Calculated properties

[r²SCAN] BaCaIr2Ge6 (Amm2, No. 38), at 9 GPa: minimum optical phonon frequency ω_min at the Γ point (imaginary modes negative) = 82.58 cm^-1
[r²SCAN] Hf5Mo (Cmmm, No. 65), on the lattice of Ta5Mo: minimum optical phonon frequency ω_min at the Γ point (imaginary modes negative) = 39.85 cm^-1
[r²SCAN] rutile tin dioxide, +1.5% biaxial strain in the (100) plane: minimum optical phonon frequency ω_min at the Γ point (imaginary modes negative) = 129.5 cm^-1, orientation-averaged phonon thermal conductivity at 300 K = 41.53 W/(m K), κL (⊥ c, 300 K) = 36.11 W/(m K), phonon thermal conductivity along the c-axis at 300 K = 52.38 W/(m K), average lattice thermal conductivity of the isotopically pure crystal at 300 K = 43.66 W/(m K) [observed: unstrained SnO2 (P42/mnm): thermal conductivity = 30.4 W/(m K) (328 K); unstrained SnO2 (rutile, P42/mnm): thermal conductivity = 55 W/(m K) (in the basal plane); unstrained SnO2 (tetragonal, P42/mnm): thermal conductivity = 51.4 W/(m K) (single crystal, along c, 298 K, laser flash)]
[GGA-PBEsol] Pb2CuO2F2 (I4/mmm): minimum optical phonon frequency ω_min at the Γ point (imaginary modes negative) = -42.93 cm^-1
[r²SCAN] Hf6CNO (P312, No. 149), -1.5% uniaxial strain along [1-100]: minimum optical phonon frequency ω_min at the Γ point (imaginary modes negative) = 93.59 cm^-1
[MACE-MPA-0+D3(BJ) (machine-learned potential)] cubic strontium chloride, -2.4% uniaxial strain along [110], other dimensions held: minimum optical phonon frequency ω_min at the Γ point (imaginary modes negative) = 137.8 cm^-1
[GGA-PBEsol] AgRhTe2 (R-3m): minimum optical phonon frequency ω_min at the Γ point (imaginary modes negative) = 46.51 cm^-1
[HSE12] SrNi2Al (R-3m, No. 166): minimum optical phonon frequency ω_min at the Γ point (imaginary modes negative) = 76.80 cm^-1
[PET-MAD-S 1.6 (machine-learned potential)] K2CuCl (Cmcm, No. 63): minimum optical phonon frequency ω_min at the Γ point (imaginary modes negative) = 43.91 cm^-1
[PET-OMat-S (machine-learned potential)] MgNi2In (P63/mmc, No. 194): minimum optical phonon frequency ω_min at the Γ point (imaginary modes negative) = 89.16 cm^-1
[HSE06] beta-zirconium monosilicide (Cmcm, No. 63), +2.4% uniaxial strain along [010], other dimensions held: minimum optical phonon frequency ω_min at the Γ point (imaginary modes negative) = 156.4 cm^-1
[HSE06] NaInSTe (Cc, No. 9): minimum optical phonon frequency ω_min at the Γ point (imaginary modes negative) = 44.20 cm^-1
[GGA-PBEsol] MoW2N6 (C222): minimum optical phonon frequency ω_min at the Γ point (imaginary modes negative) = 41.19 cm^-1
[GGA-PBEsol] IrPd2Zn (I4/mmm): minimum optical phonon frequency ω_min at the Γ point (imaginary modes negative) = 125.8 cm^-1, basal-plane ρe-ph at 300 K = 29.93 μΩ cm, phonon resistivity ρph parallel to c at T = 300 K = 76.66 μΩ cm, dimensionless electron–phonon coupling λel-ph = 0.525, electronic mean free path at T = 300 K = 3.788 nm
[HSE06] Ti3Ru2CoAl3 (P-62m, No. 189): minimum optical phonon frequency ω_min at the Γ point (imaginary modes negative) = 126.0 cm^-1
[GGA-PBEsol] MgZrCu (P4/nmm, No. 129): minimum optical phonon frequency ω_min at the Γ point (imaginary modes negative) = 94.73 cm^-1, basal-plane ρe-ph at 300 K = 16.26 μΩ cm, phonon resistivity ρph parallel to c at T = 300 K = 21.60 μΩ cm, dimensionless electron–phonon coupling λel-ph = 0.367, electronic mean free path at T = 300 K = 9.301 nm
[GAM] Sr2AuSb (Amm2) (remark: doubtful: it relaxed to a cell whose proportions differ from the given one's by over 8%): minimum optical phonon frequency ω_min at the Γ point (imaginary modes negative) = 41.57 cm^-1
[r²SCAN] CdPbF6 (R-3), +3% biaxial strain in the (0001) plane, other dimensions held: minimum optical phonon frequency ω_min at the Γ point (imaginary modes negative) = 91.75 cm^-1
[GGA-PBEsol] 8H-silicon carbide: minimum optical phonon frequency ω_min at the Γ point (imaginary modes negative) = 109.7 cm^-1, orientation-averaged phonon thermal conductivity at 300 K = 349.6 W/(m K), κL (⊥ c, 300 K) = 392.8 W/(m K), phonon thermal conductivity along the c-axis at 300 K = 263.2 W/(m K), average lattice thermal conductivity of the isotopically pure crystal at 300 K = 395.4 W/(m K) [observed: SiC (4H, P63mc): thermal conductivity = 345 W/(m K) (single crystal, along c, 300 K, semi-insulating); SiC (6H, P63mc): thermal conductivity = 4.9 W/(cm K) (single crystal, in the basal plane, 300 K, n-type, N impurity 1e17 per cm3, longitudinal heat flow); SiC (α, P63mc): thermal conductivity = 490 W/(m K) (300 K)]
[MACE-MPA-0 (machine-learned potential)] Pb4CdS5 (I4, No. 79): minimum optical phonon frequency ω_min at the Γ point (imaginary modes negative) = 28.15 cm^-1
[GGA-PBEsol] NbIrCo2 (P4/mmm, No. 123), +1.6% biaxial strain in the (110) plane: minimum optical phonon frequency ω_min at the Γ point (imaginary modes negative) = 139.6 cm^-1, dimensionless electron–phonon coupling λel-ph = 0.239, electronic mean free path at T = 300 K = 9.481 nm
[PET-OMat-S (machine-learned potential)] ScAlO3 (R-3): minimum optical phonon frequency ω_min at the Γ point (imaginary modes negative) = 226.4 cm^-1, orientation-averaged phonon thermal conductivity at 300 K = 12.50 W/(m K), κL (⊥ c, 300 K) = 12.64 W/(m K), phonon thermal conductivity along the c-axis at 300 K = 12.21 W/(m K), average lattice thermal conductivity of the isotopically pure crystal at 300 K = 12.51 W/(m K)
[GGA-PBEsol] Ti3NbCu2 (P4/mmm, No. 123): minimum optical phonon frequency ω_min at the Γ point (imaginary modes negative) = 100.0 cm^-1
[HSE06+D3] SnCl3 (C2/m, No. 12): minimum optical phonon frequency ω_min at the Γ point (imaginary modes negative) = 16.35 cm^-1